Calculated properties

[DFT (r2SCAN)] LaYNi2Al4 [Amm2]: shear modulus μ = 51.9 GPa, Young modulus = 130 GPa, Poisson's coefficient ν = 0.25, mass density = 4.99 g/cc, B = 85.5 GPa, A^U = 0.52
[DFT (r2SCAN)] Fe3Pt7 [C2/m]: shear modulus μ = 73.7 GPa, Young modulus = 200 GPa, Poisson's coefficient ν = 0.36, mass density = 17.5 g/cc, B = 234 GPa, A^U = 0.66